Simulation summary

compound; symmetry; functional; remark; enthalpy of formation [eV per atom]
NbV3O8; P2/m; DFT (PBEsol); doubtful: it includes the strain energy of another functional's geometry; -2.61
HgZn₂O₃; Cm; r2SCAN meta-GGA; doubtful: it includes the strain energy of another functional's geometry; -1.12
ordered Sr₁.₅Ca₀.₅AsH; Fmmm; DFT (PBEsol); -; -0.87
KNa5Sb2O8; P2; MACE-MPA-0+D3(BJ) (machine-learned potential); -; -1.89
PdNiSn₂; Pmn2₁; DFT (PBEsol); -; -0.39
FeCoSi₄; C2/m; r2SCAN meta-GGA; doubtful: it includes the strain energy of another functional's geometry; -0.22
scheelite ZrGeO₄; -; DFT (PBE); doubtful: it includes the strain energy of another functional's geometry; -2.50
NbMoS₂Se₂; Pm; rev-vdW-DF2; -; -0.97